Simulation summary

DFT (r2SCAN) run on an extra Pd atom in amorphous WSi2, relaxed from the largest voids, mean over sites (remark: a learned potential made the glass) finished: Bader charge of Pd at its equilibrium site = -0.82 e, Bader volume of Pd at its equilibrium site = 17.0 Å^3, magnetic moment of Pd at its equilibrium site = 0 μB, first-neighbour distance of the Pd atom at its local energy minimum = 2.36 Å
r²SCAN+rVV10 run on β-Si₃N₄(0001) with NH₂ and NH coverages of 6.0 and 6.0 nm⁻², band of the Si-N stretch of NH2 bonded to Hf and Si (4 modes per cell) at the reacting site after the step N-HfCl3* + NH3 → N-HfCl2(NH2)* + HCl (earlier: HfCl4 binds at N-H and loses Cl as HCl), 1.5 nm² cell (remark: such values missed their lab check in r2SCAN+rVV10; the product may have lower forms; less sure, as it couples to atoms that were held) finished: harmonic wavenumber of the lowest mode in the band = 764 cm⁻¹, harmonic vibrational frequency of the band's highest mode = 842 cm⁻¹, harmonic frequency (E ⊥ surface) = 829 cm⁻¹, harmonic frequency for in-plane polarization = 796 cm⁻¹
transition-state theory on r²SCAN+rVV10 run on α-cristobalite SiO2(101) with 4.9 single silanols per nm², etch step (*O)ZrF3 + HF(g) → *OH + ZrF4(g) (HF breaking the last Zr-O back bond; once the site has reacted with 2 HF; Zr in place of the reacting Si atom; the site also has a dative bond to *OH), 1.63 nm² cell (remark: this method missed its lab check on barriers; the products lie above the transition state; the saddle may be that of another motion) finished: decadic logarithm of the barrier-crossing frequency per vacant site in s⁻¹ from the gas at 1 Torr and 25 °C = 0.5, decadic logarithm of the barrier-crossing frequency per vacant site in s⁻¹ from the gas at 1 Torr and 250 °C = 1.1, decadic logarithm of the barrier-crossing frequency per vacant site in s⁻¹ from the gas at 1 Torr and 600 °C = 1.5, log10(k/s⁻¹) for barrier crossing from the adsorbed state at 25 °C = 0.9, log10(k/s⁻¹) for barrier crossing from the adsorbed state at 250 °C = 5.5, log10(k/s⁻¹) for barrier crossing from the adsorbed state at 600 °C = 8.0
binary-encounter-Bethe (BEB) theory on Hartree-Fock orbitals with an ωB97M-V threshold run on gaseous GaCl3(OH2), name: aquatrichlorogallium (remark: this method missed its lab check) finished: maximum of the total ionization cross section σ_ion(E) for electron collisions = 13.7 Å²
r²SCAN+rVV10//rev-vdW-DF2 run on N₂H₄* → NH₂NH* + H* on Cp-precovered Ir(211) (1.6 Cp/nm²), 1.82 nm² cell (remark: the same calculation in rev-vdW-DF2 missed its lab check on clean surfaces' barriers) finished: activation barrier relative to the adsorbed reactant = 0.64 eV, Ea of the reverse step, with the products adsorbed apart as the reference = 1.43 eV
optB88-vdW//rev-vdW-DF2 run on MoBr3 adsorbed on Si-terminated Mo3Si(110) precovered with 17.7 Si per nm², 1.35 nm² cell (remark: the same calculation in rev-vdW-DF2 missed its lab check on clean surfaces; the surface itself rearranges; an adsorbed state may be short-lived; the search may have missed a lower arrangement of the layer) finished: adsorption energy ΔE_ads (exothermic negative) = -4.30 eV, weakening of adsorption relative to the clean surface (positive if weaker) = 0.18 eV
DD-r²SCAN run on anatase titania [I4₁/amd], N incorporated on the O sublattice, net spin 1 μB at charge +6 and 0 μB at charge +5, in a metastable form at charge +5 (remark: it has rearranged away from the named sites; one charge is never the lowest (negative U); an unsure charge correction; the host also self-traps holes; such values missed their lab check) finished: Eem^vert (h⁺ capture, initial q = +5) = 0.17 eV, vertical photoionization energy for hole emission from charge state +6 = 3.69 eV
DD-PBE0 on HSE06 geometries run on 4H-silicon carbide [P6₃mc], Ga–H complex (Ga_Si–Hᵢ), 4H polytype, charge -1, spin 1/2, on the quasi-cubic site of Si, about Cs symmetry, nucleus: C with 4 Si at 1.88 to 1.91 Å, 2.3 Å from the atom with the most spin (remark: this charge is never the stable one) finished: ¹³C isotropic hyperfine parameter a_iso = 18.2 MHz, anisotropic ¹³C HFC A_aniso (A∥ = A_iso + 2A_aniso) = 4.13 MHz, atomic spin population (Voronoi partitioning) = 0.037 electrons
r²SCAN-D4//ωB97X-D3(BJ) run on SbCl₃·THF(g) → SbCl₃(g) + THF(g), thf: tetrahydrofuran (remark: not checked against measurements) finished: BDE(0 K) = 0.43 eV
LAK on r²SCAN geometries run on amorphous In-Ga-Zn oxide (In:Ga:Zn = 1:1:4), O atom (bonded to 4 Zn; 3.97 Å from the defect) at interstitial H (charge +1; as a hydroxyl; nearest metals Zn at 2.4 Å, Zn at 2.4 Å, Zn at 2.5 Å, Zn at 2.7 Å and In at 2.7 Å) (remark: such values missed their lab check; a learned potential made the glass) finished: ¹⁷O quadrupolar coupling constant C_Q = 3.64 MHz
r²SCAN+rVV10 run on calcium-doped wurtzite ZnO (25% of cation sites), (0001) film at +2% biaxial strain, one quasi-random Zn36Ca12O48 cell (remark: not checked against measurements) finished: piezoelectrically stiffened longitudinal sound velocity along the c axis = 5.85 km s⁻¹
PBE0-D3(BJ)/SMD//B3LYP-D4 run on HF/H₃O⁺ etching of the Si-H bond of the SiH(GeH₃)₂-H cluster (model for SiGe) in water, 3 further explicit waters, etchant at 1 mol/L, its parts already together, direct path with no adduct (remark: this method missed its lab check) finished: ΔGRC relative to isolated reactants (T = 25 °C) = 26.5 kJ mol⁻¹, free energy change at 25 °C from the separate reactants to the transition state for Si-F bond making, Si-H bond breaking and 3 H transfers = 97.5 kJ mol⁻¹, ΔGPC relative to isolated reactants (T = 25 °C) = -21.2 kJ mol⁻¹
optB86b-vdW run on bilayer of BiTeI (I-Bi-Te from the bottom) on BiTeI (Te-Bi-I from the bottom) sliding from AbC AcB to AbC BaC stacking, sites lettered from the bottom, anions in capitals (remark: the same calculation in r2SCAN+rVV10 missed its lab check; sensitive to the choice of valence shells) finished: domain wall (DW) width (shear type, Frenkel-Kontorova estimate) = 3.03 nm
HSE06 on r²SCAN+rVV10 geometries run on cerium-doped wurtzite Zn₀.₆₇Mg₀.₃₃O (2.08% of the cation sites) with 2.08% compensating cation vacancies, stress-free, one quasi-random Zn30Mg16CeO48 cell (remark: this method missed its lab check) finished: calculated energy gap (counting any defect levels) = 2.99 eV
r²SCAN ΔSCF on r²SCAN+rVV10 geometries run on ZnO(10-10) (wurtzite), hydroxylated, with 3.0 terminal OH/nm², 3.0 bridging OH/nm² and 3.0 H₂O/nm², Al atom (in C4H10AlO; bonded to O and C, and to 2 O of the surface) of the adsorbed product of the step O-H* + AlMe2(OiPr) → O-AlMe(OiPr)* + CH4, coverage 0.75 per nm² (remark: its lab check passed, but had no case like this; its calibration, in a metal, may not carry over; the product may have lower forms) finished: Al 2p3/2 core-level binding energy (CLBE, from the surface's pre-adsorption vacuum level, aligned to one measured peak) = 78.22 eV
HSE06 ΔSCF on r²SCAN+rVV10 geometries run on bare monoclinic HfO2(-111), C atom (in C6H18N3Sn; bonded to 3 H and N; C-N 1.45 Å) of the adsorbed product of the step Sn(NMe2)4 → Sn(NMe2)3* + NMe2*, coverage 0.76 per nm² (remark: its lab check passed, but had no case like this; the product may have lower forms) finished: C 1s core-level binding energy (CLBE, from the surface's pre-adsorption vacuum level, aligned to one measured peak) = 290.70 eV
PBEsol ΔSCF on r²SCAN+rVV10 geometries run on hydroxylated α-Al₂O₃(0001) (15.3 bridging OH/nm²), C atom (in C12H29N3Ta; bonded to 3 H and C; one of 7 alike) of the adsorbed product of the step O-H* + Ta(NtBu)(NEt2)3 → O-Ta(NtBu)(NEt2)2* + HNEt2, coverage 0.73 per nm² (remark: not checked against measurements; the product may have lower forms) finished: core-level C 1s binding-energy shift (relative to C bonded to 3 H and C in gaseous Ta(NtBu)(NEt2)3, C-C 1.53 Å) = -1.00 eV
r²SCAN with HSE06 band edges run on Si₂CN₄ (silicon carbodiimide nitride) [Aea2], Ta interstitial, with chemical potentials relative to the elements of -3.38 eV for Ta (remark: a lower state may be missing; the host itself is unstable; the chemical potentials are unsure; not checked against measurements) finished: formation energy at the VBM for charge state +1 = 3.14 eV, formation energy at the VBM for charge state -1 = 8.54 eV, formation energy at the VBM for charge state -2 = 13.99 eV
HSE06 on r²SCAN geometries run on amorphous In-Ga-Zn oxide (In:Ga:Zn = 1:1:2), O atom (bonded to 2 In and 1 Zn; 3.69 Å from the defect) at an O vacancy with one H 4.3 Å away (charge -1; as H on metal; the missing O was bonded to 2 In and 2 Zn; the metals nearest to the vacant site are In at 1.7 Å, Zn at 1.9 Å, Zn at 2.0 Å, Zn at 2.6 Å and Zn at 3.3 Å) (remark: such values missed their lab check; a learned potential made the glass; it may ionize in a larger cell; metals trap two of the electrons, and in HSE06 such forms are almost never as stable as charge +1; includes a lasting rearrangement of the glass; the sign means little, as η is near 1) finished: ¹⁷O quadrupolar coupling constant C_Q = -3.06 MHz
LC-ωPBE-D3(BJ)/SMD//B3LYP-D4 run on aqueous Si-O scission with NH₃ as the etching species (Si(OSiH₃)₃-OH cluster for SiO₂), 3 further explicit waters, etchant at 1 mol/L, associative path (remark: this method missed its lab check) finished: ΔGRC relative to isolated reactants (T = 25 °C) = 21.8 kJ mol⁻¹, TS2 free energy vs. free reactants (2 H transfers, 25 °C) = 130.8 kJ mol⁻¹, Gibbs free energy of the second intermediate (adduct) relative to the separated reactants at 25 °C = 131.3 kJ mol⁻¹, G(TS3, H transfer) − G(isolated reactants) at 25 °C = 132.4 kJ mol⁻¹
HISS + transition-state theory with a kT/h prefactor run on O vacancy near the interface of SiO₂ on a Si₀.₇₅Ge₀.₂₅(001) layer strained to the Si lattice, 5.7 Å into the amorphous SiO2 from interface 1, total charge 0, reaction: Si-Si + NH3 → Si-NH2 + H-Si (remark: one path at one site in one model; an end point may not be fully relaxed; may include a change elsewhere in the stack; not checked against measurements) finished: decadic logarithm of the ZPVE-corrected rate constant of the reverse reaction in s⁻¹ at 125 °C = -18.9, decadic logarithm of the ZPVE-corrected rate constant of the reverse reaction in s⁻¹ at 400 °C = -5.7
DFT (r2SCAN) run on amorphous 1:4:1 indium-gallium-zinc oxide, O atom (bonded to 2 Ga and 1 Zn at 1.78 to 2.22 Å), defect-free, quenched sample 5 (remark: such values missed their lab check; a learned potential made the glass) finished: ¹⁷O quadrupolar coupling constant C_Q = 5.15 MHz, EFG tensor asymmetry = 0.80
DFT (PBEsol) run on polar Pca2₁ phase of HfO₂ with 12.5 cat.% Al and compensating vacancies on 3.12% of O sites, (001) film at -2% biaxial strain, one quasi-random Hf28Al4O62 cell, uniform polarization reversal with oxygen crossing the cation planes, through Pbcm (remark: not checked against measurements; a more distorted form of the stress-free polar phase is lower) finished: polarization reversal barrier = 153.5 meV per formula unit, relative energy of the reversed state (initial state = 0, dopants not redistributed) = 10.6 meV per formula unit, half the switched polarization along c = 82.3 μC/cm2
optB88-vdW//rev-vdW-DF2 run on reaction C2H4* → 2 CH2* on Si-terminated PtSi(011) (axes b < a < c) precovered with 15.8 Si per nm², 1.58 nm² cell (remark: the same calculation in rev-vdW-DF2 missed its lab check on clean surfaces' barriers; the barrier may be too high, as the path starts above the reactants' lowest state; the surface itself rearranges; the search may have missed a lower arrangement of the layer) finished: Ea of the reverse step, with the products adsorbed apart as the reference = 2.27 eV, transition-state energy relative to the gas-phase reactant = 0.56 eV, ΔEa,app (covered − clean), with gas-phase reference states = 0.07 eV
PBEsol ΔSCF on r²SCAN+rVV10 geometries run on Ru(0001) slab with an ordered (2×2) overlayer of O adatoms in threefold hcp positions (¼ monolayer), surface Ru atom (bonded to H and 9 Ru; 1.2 Å below the adsorbate-free surface's top heavy atom; one of 3 alike) beside intact adsorbed Hf(NEt2)4, coverage 0.57 per nm² (remark: its lab check passed, but had no case like this) finished: Ru 3d5/2 binding energy (referenced to the Fermi level, calibrated to one measured line) = 279.62 eV, XPS chemical shift of Ru 3d5/2 from the substrate component = -0.37 eV
LC-ωPBE-D3(BJ)/SMD//B3LYP-D4 run on scission of the Si–O bond in the borosilicate glass model cluster Si(OH)₃-OB(OH)₂ by aqueous H₂PO₄⁻, 3 further explicit waters, etchant at 1 mol/L, associative path (remark: this method missed its lab check) finished: ΔGRC relative to isolated reactants (T = 25 °C) = 1.7 kJ mol⁻¹, free energy of the Si–O bond-forming transition state TS1 relative to the isolated reactants at 25 °C = 25.1 kJ mol⁻¹, ΔGIM relative to the sum of the isolated reactants (adduct intermediate, T = 25 °C) = 19.8 kJ mol⁻¹, ΔG(TS2, Si–O cleavage + H transfer) vs. separated reactants at 25 °C = 49.4 kJ mol⁻¹, ΔGPC relative to isolated reactants (T = 25 °C) = 4.6 kJ mol⁻¹
DFT (r2SCAN) run on dangling bond on a Ge atom bonded to three Ge, with added OH, near the interface of HfO₂ on Ge(001), 0.6 Å into the Ge from interface 2, the lower (001) face of Ge against HfO2 (remark: one site in one model; the site was built around H, so may be tight; a lower structure may be missing; the passivant also bonds to other atoms; a nearby site is lower; a lower state of another sort isn't counted; its depth differs with its charge; not checked against measurements) finished: energy released on binding a free OH radical (positive if bound), charge 0 throughout = 4.36 eV, OH removal energy to a free OH radical with EF at the germanium valence-band maximum = 4.12 eV, binding energy of OH relative to the free radical (positive = bound), Fermi energy at the Ge gap centre = 3.99 eV, binding energy (positive if bound) relative to a free OH radical, Fermi level at the CBM of Ge = 3.85 eV
B3LYP-D4/C-PCM run on first TS for cleaving the Si-N bond of a Si(NHSiH₃)(NH₂)₂-NHSiH₃ silicon nitride cluster with HF in the presence of HCl, in aqueous solution, 3 further explicit waters, etchant at 1 mol/L, its parts already together, associative path; at this point: Si-F forms finished: Si–N(leaving group) distance = 1.695 Å, imag. freq. (abs. value) = 76 cm⁻¹, Si-F distance (forming bond) = 2.546 Å, angle between the incoming and leaving groups at the reaction center = 175 °
r²SCAN-D4/SMD//B3LYP-D4 with 12 explicit outer waters run on complexation equilibrium [Co(NO₃)(H₂O)₅]²⁺ + NO₃⁻ ⇌ [Co(NO₃)₂(H₂O)₄]⁺ + H₂O in water, ligand, in any protonation state: nitrate (remark: the same calculation in ωB97M-V/SMD missed its lab check; the method's mean absolute error on like measurements is 2.9 log units) finished: binding constant expressed as log10 K at 25 °C = 0.8
r²SCAN+rVV10 run on monolayer Al₂SSe₂ in the α-In₂Se₃ structure with atomic sequence Se–Al–S–Al–Se from bottom to top, relaxed from a polar start, fourfold metal below and sixfold above (remark: not checked against measurements) finished: thickness t between the top and bottom planes of atoms = 6.01 Å, middle anion height relative to the mean metal height, up positive = 0.341 Å, vertical electric polarisation P_2D (upwards taken as positive) = -18.43 pC/m, electrostatic potential difference (top vacuum minus bottom vacuum) = -2.081 V
TASK run on oxygen vacancy with 2 incorporated fluorine atoms near the interface of amorphous SiO₂ on amorphous InGaZnO₄, 0.3 Å into the amorphous SiO2 from interface 1 (remark: one site in one model; one charge is only metastable; involves a charge at which the stack's own anions bond to each other; the same calculation in HSE06 missed its lab check) finished: (+2/+1) charge transition level above the a-InGaZnO₄ VBM = -1.11 eV
HSE06-D3(BJ)//r²SCAN+rVV10 run on otherwise clean Ge (001)-2×1 surface with −3.0% in-plane lattice strain, reaction SiH3* → SiH2* + H* (decomposition of an adsorbed fragment; the group's H moves to a surface Ge atom that is three or more bonds from its site, and its Si atom bonds to a surface Ge atom that is two bonds from its site) at the two atoms of one dimer (Ge-SiH3 and Ge-H), 2.41 nm² cell (remark: r2SCAN+rVV10 missed its lab check on barriers; a lower path may exist; a state with two lone dangling bonds may have a lower, spin-polarized form) finished: activation energy = 1.61 eV, activation energy of the reverse reaction = 1.34 eV